Simulation summary

Calculations on Fe₂Mo [P6₃/mmc] with r²SCAN+rVV10 yield a net spin moment of 1.51 Bohr magnetons per atom.
Calculations on HfWS4 [Pc] with DFT (PBE) yield a density of 7.069 g/cm³, a nearest-neighbor distance averaged over all atoms of 2.445 Å, a unit-cell edge length a of 6.083 Å, a b lattice parameter of 6.049 Å, a lattice constant c of 6.382 Å and a conventional unit cell angle β of 101.1 degrees.
With DFT (r2SCAN), we obtain for TiCo₂Hg [Fm3̄m] (at the lattice parameters of TiCo₂Sn) (remark: doubtful) a θ_D from elastic constants of 334.5 K.
Calculations on HoNiGe [Pnma] with DFT (PBE) yield a formation energy per atom of -0.81 eV per atom.
With BLYP, we obtain for cubic perovskite PbSnO₃ [Pm3̄m] (at 6 GPa) (remark: doubtful) a harmonic mean of the directional hole effective masses of 1.512 mₑ.
Calculations on Mg₂HfZrO₆ [Amm2] (at 12 GPa) with DFT (PBE) yield a V/N of 13.0 Å³/atom.
Calculations on In₂GaAlSe₆ [P6̄m2] with MACE-MPA-0 (machine-learned potential) yield an elastic tensor component C44 of 22.47 GPa.
With DFT (PBE), we obtain for TaNbO₅ [Pmc2₁] ((001)-plane biaxial strain: -2.25%) a harmonic mean of the directional hole effective masses of 4.197 mₑ.
With DFT (PBEsol), we obtain for rhodochrosite (MnCO₃) [R3̄c] a maximum atom-resolved spin moment of 4.450 Bohr magnetons. Experiment gives it an ordered moment of 5 μB (calcite, for Mn).
Calculations on Ga₄P₃As [P4̄m2] ((001)-plane biaxial strain: -0.8%) with HSE06@PBE yield a calculated band gap E_g of 1.92 eV. Experimentally, GaP0.75As0.25 (alloy, F-43m) has a band gap of 2.12 eV (300 K, indirect, single-crystal epitaxial film, optical measurement).
Calculations on Sc4InN5 [Immm] (+1.6% biaxial strain in the (010) plane, other dimensions held) with DFT-LDA yield a calculated E_g (direct) of 0.617 eV.
With DFT (PBEsol), we obtain for rutile SnO2 [P42/mnm] (-1.5% uniaxial strain along [100]) a strain-induced change in total energy of 1.013 meV atom⁻¹ and a tension-positive uniaxial stress of -1.569 GPa.
With SevenNet-0 (machine-learned potential), we obtain for Nb₃VC₄ [Pm3̄m] a compression modulus of 321 GPa.
With DFT (PBEsol), we obtain for ZrHfO4 [P21/c] (-1.5% uniaxial strain along [001]) a unit-cell edge length a of 5.793 Å, a b lattice parameter of 4.890 Å, a lattice constant c of 5.728 Å, a density of 7.365 g/cm³, a nearest-neighbor distance averaged over all atoms of 2.083 Å and a minimum distance from Hf to its nearest neighbors of 2.081 Å.
Calculations on RuPdNi2Ge4 [Pm] with DFT-LDA (remark: doubtful: it includes the strain energy of another functional's geometry) yield a formation energy per atom of -0.37 eV per atom.
With MACE-MPA-0 (machine-learned potential), we obtain for InAuCuSn [P3m1] a formation energy per atom of -0.12 eV per atom.